Simulation summary

At the HISS level, the point defect V(O) in m-hafnia (O sublattice position coordinated by 4 Hf atoms, mean separation 2.20 Å, total spin magnetization 1 μB (charge state +1), 0 μB (charge state 0), metastable state of the +1 defect) (remark: such values missed their lab check) shows a reorganisation energy λ for q = +1, starting at the q = 0 equilibrium geometry of 1.07 eV, a Huang–Rhys factor on the q = +1 potential energy surface, starting from the q = 0 structure of 32, an effective vibrational quantum ħΩ at charge +1 along the generalized coordinate Q between charge states +1 and 0 of 27 meV, a reorganisation energy λ for q = 0, starting at the q = +1 equilibrium geometry of 1.06 eV, a Huang–Rhys factor on the q = 0 potential energy surface, starting from the q = +1 structure of 31 and an effective vibrational quantum ħΩ at charge 0 along the generalized coordinate Q between charge states +1 and 0 of 28 meV. At the r²SCAN level, the Ca(Ga)–V(N) pair in wurtzite gallium(III) nitride (M_tot = 1 μ_B at q = +1, M_tot = 0 μ_B at q = 0) (remark: from an extrapolated curve; such values missed their lab check) shows a reorganisation energy λ for q = +1, starting at the q = 0 equilibrium geometry of 0.72 eV and a Huang–Rhys factor on the q = +1 potential energy surface, starting from the q = 0 structure of 31. According to r²SCAN, the Te(Si)–V(Si) pair in silicon-I (M_tot = 1 μ_B at q = +1, M_tot = 2 μ_B at q = 0) (remark: the spin is unsure; such values missed their lab check) has a reorganisation energy λ for q = +1, starting at the q = 0 equilibrium geometry of 0.14 eV, a Huang–Rhys factor on the q = +1 potential energy surface, starting from the q = 0 structure of 11, an effective vibrational quantum ħΩ at charge +1 along the generalized coordinate Q between charge states +1 and 0 of 12 meV, a reorganisation energy λ for q = 0, starting at the q = +1 equilibrium geometry of 0.18 eV, a Huang–Rhys factor on the q = 0 potential energy surface, starting from the q = +1 structure of 14 and an effective vibrational quantum ħΩ at charge 0 along the generalized coordinate Q between charge states +1 and 0 of 14 meV. According to r²SCAN, the point defect Auᵢ in β-silicon nitride (M_tot = 0 μ_B at q = +1, M_tot = 1 μ_B at q = 0) (remark: such values missed their lab check) has a reorganisation energy λ for q = +1, starting at the q = 0 equilibrium geometry of 0.89 eV, a Huang–Rhys factor on the q = +1 potential energy surface, starting from the q = 0 structure of 14, an effective vibrational quantum ħΩ at charge +1 along the generalized coordinate Q between charge states +1 and 0 of 57 meV, a reorganisation energy λ for q = 0, starting at the q = +1 equilibrium geometry of 0.96 eV, a Huang–Rhys factor on the q = 0 potential energy surface, starting from the q = +1 structure of 15 and an effective vibrational quantum ħΩ at charge 0 along the generalized coordinate Q between charge states +1 and 0 of 57 meV. According to HSE06, interstitial N in alpha-quartz SiO2 (space group P3221) (net spin 1 μB at charge -2 and 0 μB at charge -3, in a metastable form at charge -2) (remark: one charge is never the lowest (negative U); an unsure charge correction; such values missed their lab check) has a reorganisation energy λ for q = -2, starting at the q = -3 equilibrium geometry of 1.72 eV and a reorganisation energy λ for q = -3, starting at the q = -2 equilibrium geometry of 2.41 eV. According to r²SCAN, the point defect Ag(Ga) in IGZO (InGaZnO₄) (space group P2/m) (cation-ordered cell, M = 1 μB at charge -1, M = 0 μB at charge -2) (remark: one charge would lose its carrier to a band; such values missed their lab check) has a reorganisation energy λ for q = -1, starting at the q = -2 equilibrium geometry of 1.04 eV, a Huang–Rhys factor on the q = -1 potential energy surface, starting from the q = -2 structure of 31, an effective vibrational quantum ħΩ at charge -1 along the generalized coordinate Q between charge states -1 and -2 of 29 meV, a reorganisation energy λ for q = -2, starting at the q = -1 equilibrium geometry of 0.92 eV, a Huang–Rhys factor on the q = -2 potential energy surface, starting from the q = -1 structure of 35 and an effective vibrational quantum ħΩ at charge -2 along the generalized coordinate Q between charge states -1 and -2 of 21 meV. At the DD-r²SCAN level, the point defect Nᵢ in beta-gallium(III) oxide (total magnetic moment 2 μB for q = +1 and 1 μB for q = 0, metastable configuration at q = +1) (remark: such values missed their lab check) shows a reorganisation energy λ for q = +1, starting at the q = 0 equilibrium geometry of 1.44 eV, a Huang–Rhys factor on the q = +1 potential energy surface, starting from the q = 0 structure of 36, an effective vibrational quantum ħΩ at charge +1 along the generalized coordinate Q between charge states +1 and 0 of 36 meV, a reorganisation energy λ for q = 0, starting at the q = +1 equilibrium geometry of 1.61 eV, a Huang–Rhys factor on the q = 0 potential energy surface, starting from the q = +1 structure of 34 and an effective vibrational quantum ħΩ at charge 0 along the generalized coordinate Q between charge states +1 and 0 of 43 meV. At the r²SCAN level, the As(Si)–V(C) pair in 4H-silicon carbide (space group P6₃mc) (hk pair with h on the Si sublattice and k on the C sublattice, net magnetic moment 1 μB when the charge is 0 and 0 μB when it is -1) (remark: such values missed their lab check) shows a reorganisation energy λ for q = 0, starting at the q = -1 equilibrium geometry of 0.51 eV, a Huang–Rhys factor on the q = 0 potential energy surface, starting from the q = -1 structure of 16, an effective vibrational quantum ħΩ at charge 0 along the generalized coordinate Q between charge states 0 and -1 of 27 meV, a reorganisation energy λ for q = -1, starting at the q = 0 equilibrium geometry of 0.50 eV, a Huang–Rhys factor on the q = -1 potential energy surface, starting from the q = 0 structure of 12 and an effective vibrational quantum ħΩ at charge -1 along the generalized coordinate Q between charge states 0 and -1 of 36 meV.